Calculated properties

Sm6Ge3Se14 (#143) was studied in r2SCAN+rVV10 (remark: 4f moments left out), where its total magnetic moment per atom equals 0.00 Bohr magnetons per atom. MnVO3 (#2) was studied in r2SCAN+U, where its total magnetic moment per atom equals 0.00 Bohr magnetons per atom. Sr2La2SiTe2Se (R-3m) was studied in r2SCAN+rVV10, where its total magnetic moment per atom equals 0.00 Bohr magnetons per atom. Cu16Zn8Sn8OTe7Se24 (P1) was studied in HSEsol, where its total magnetic moment per atom equals 0.00 Bohr magnetons per atom.